optB88-vdW predicts that MoPt2(001) (Immm) (16.5 Å thick film) (remark: doubtful: it includes the strain energy of another functional's geometry) has a surface energy per unit area of 2.49 J/m2.

GGA-PBEsol predicts that the (11-20) surface of Sr2ScBiO6 (R-3) (8.7 Å film) has a surface energy per unit area of 1.12 J/m2.

DFT-LDA predicts that the (010) surface of Ta3W2Mo3 (Immm) (11.2 Å film) (remark: doubtful: it includes the strain energy of another functional's geometry) has a surface energy per unit area of 3.45 J/m2.

r²SCAN predicts that the (110) surface of Ta2MoCo (P4/mmm) (6.7 Å film) has a surface energy per unit area of 2.65 J/m2.

optB88-vdW gives Y2SSeH2(11-20) (P-3m1) (3.8 Å thick film) (remark: doubtful: it includes the strain energy of another functional's geometry) a surface energy per unit area of 1.00 J/m2.

HISS gives RuNi5(010) (Pmmn) (3.7 Å thick film) (remark: doubtful: it includes the strain energy of another functional's geometry) a surface energy per unit area of 1.71 J/m2.

HSE predicts that YPd7Si2(100) (I4/mmm) (4.0 Å thick film) (remark: doubtful: it includes the strain energy of another functional's geometry) has a surface energy per unit area of 1.50 J/m2.

PET-MAD-S 1.6 (machine-learned potential) predicts that KRhSe2(11-20) (R-3m) (3.9 Å thick film) has a surface energy per unit area of 0.53 J/m2.

r²SCAN+rVV10 gives Zr2CoGa(010) (P2_1/m) (5.6 Å thick film) a surface energy per unit area of 2.16 J/m2.

HSE gives Hf3Zr2CN4(110) (I4mm) (4.5 Å thick film) (remark: doubtful: it includes the strain energy of another functional's geometry) a surface energy per unit area of 1.67 J/m2.

rev-vdW-DF2 predicts that Cr2Al3(001) (P4_132) (11.3 Å thick film) (remark: doubtful: it includes the strain energy of another functional's geometry) has a surface energy per unit area of 1.98 J/m2.

r²SCAN predicts that Ag4Cu3(100) (C2/m) (9.4 Å thick film) has a surface energy per unit area of 1.17 J/m2.

HSE12 gives Pt2Ag3(101) (I4/mmm) (5.5 Å thick film) (remark: doubtful: it includes the strain energy of another functional's geometry) a surface energy per unit area of 1.29 J/m2.

HSE gives Rb2AgNiF6(110) (Fm-3m) (11.9 Å thick film) (remark: doubtful: it includes the strain energy of another functional's geometry) a surface energy per unit area of 0.31 J/m2.

DFT-LDA predicts that copper bismuth oxide(100) (I4/mmm) (5.9 Å thick film) (remark: doubtful: it includes the strain energy of another functional's geometry) has a surface energy per unit area of 1.14 J/m2.

GGA-PBEsol predicts that VRh3(111) (Pm-3m) (4.3 Å thick film) has a surface energy per unit area of 2.52 J/m2.